Simulation summary

DFT-r2SCAN predicts that GaAl3O4 (P1) has a hole effective mass (harmonic mean over directions) of 1.502 m_0, a highest Gamma-point phonon wavenumber of the calculated cell of 754.0 1/cm and a ΔE_mix vs. Imm2 GaO and Imm2 AlO of -28.26 meV atom⁻¹.
DFT-PBEsol predicts that CaGeTe2 (P4/mmm) has a hole effective mass (harmonic mean over directions) of 0.120 m_0, a G_VRH of 28.23 GPa, a VRH Young's modulus of 70.65 GPa, an elastic tensor component C11 of 86.64 GPa and an elastic tensor component C12 of 43.53 GPa.
vdW-DF3-opt2 gives Li2SrS2 (P-3m1) a hole effective mass (harmonic mean over directions) of 0.637 m_0, a G_VRH of 33.27 GPa, a VRH Young's modulus of 80.44 GPa, an elastic tensor component C11 of 84.81 GPa and an elastic tensor component C12 of 20.94 GPa.
DFT-HSE06 gives YNbO4 (C2/m) (remark: doubtful) a hole effective mass (harmonic mean over directions) of 8.173 m_0.